formula	space group	system	method	surface energy [J/m²]
Ga3Al2P5	Cm	(010) surface, 3.8 Å film	PET-OMat-S (machine-learned potential)	0.64